Computed values

Crystal, Space group, System, Method, Remark, Formation energy from the elements [eV/atom]
Al4Pt7Pd5, Amm2, -, DFT (LDA), doubtful: it includes the strain energy of another functional's geometry, -0.70
Ta2S, -, 2D form, r2SCAN+D3(BJ)-ATM, -, -0.65
SnPd5TeSe, Cmmm, -, rev-vdW-DF2, -, -0.40
ordered PbS0.25Se0.25Te0.5, Cm, -, DFT-PBEsol, -, -0.44
Mo2BC, Cmcm, -, r2SCAN+SOC, doubtful: it includes the strain energy of another functional's geometry, -0.31
AlY6Sb2, P-62m, -, PET-OMAD-S (machine-learned potential), -, -0.68
ZnAcAsO, P4/nmm, -, DFT-r2SCAN, -, -2.09
AuRu2Sc3, P4/mmm, -, DFT-HSE06, doubtful: it includes the strain energy of another functional's geometry, -0.85
Cu2Ca4S3O3, C2, -, DFT-r2SCAN, -, -1.92
HgCaBr2, R-3m, -, DFT-r2SCAN, -, -1.76
ordered Cd0.5Zn0.5S0.75Se0.25, Fmm2, -, DFT-HSE06, doubtful: it includes the strain energy of another functional's geometry, -0.85
ordered W0.4Mo0.6SSe, Cm, "2D form, layer count 1", optB88-vdW, doubtful: it includes the strain energy of another functional's geometry, -0.75
ordered Mg0.75Zn0.25InAsSe, R3m, -, DFT-HSE06, -, -0.77
Mn3Zr3Ge2Si, P-62m, -, DFT-HSE06, doubtful: it includes the strain energy of another functional's geometry, -0.61
Ga5AlAg12, P-62m, -, DFT-r2SCAN, -, -0.02
In2AuCoSb2, R-3m, -, r2SCAN+rVV10, -, -0.03